Calculations on Ni2SeBr2 in #164 with r2SCAN+rVV10 yield an energy relative to the most stable decomposition products of 17 meV/atom. With DFT (r2SCAN), we obtain for AcBiTe in #62 an energy relative to the most stable decomposition products of -82 meV/atom and a DOS at the Fermi level of 0.01 per eV per atom. With r2SCAN+U+rVV10, we obtain for Ca4FeO5 in R-3m an energy relative to the most stable decomposition products of 22 meV/atom. With hybrid DFT (HSE06), we obtain for LiMg3GaO5 in #12 an energy relative to the most stable decomposition products of 24 meV/atom. Calculations on CuSi4P3 in #38 with DFT (r2SCAN) yield an energy relative to the most stable decomposition products of 20 meV/atom and a DOS at the Fermi level of 0.05 per eV per atom. With DFT (r2SCAN), we obtain for MgPd2Ag in #139 an energy relative to the most stable decomposition products of 0 meV/atom. With r2SCAN+rVV10, we obtain for RbNiO2 in #12 an energy relative to the most stable decomposition products of 30 meV/atom. With r2SCAN+D4, we obtain for AsBr3Cl14 in #146 an energy relative to the most stable decomposition products of 26 meV/atom. Calculations on BaMn3O4 in Pmn21 with r2SCAN+U yield an energy relative to the most stable decomposition products of 51 meV/atom. With DFT (r2SCAN), we obtain for Mn2Co3NiGe2 in I-42d an energy relative to the most stable decomposition products of -19 meV/atom and a DOS at the Fermi level of 0.20 per eV per atom. With DFT (r2SCAN), we obtain for HfIrPt2 in #63 an energy relative to the most stable decomposition products of 35 meV/atom. Calculations on Rb2NiFeCl6 in #123 with r2SCAN+U+rVV10 yield an energy relative to the most stable decomposition products of 28 meV/atom.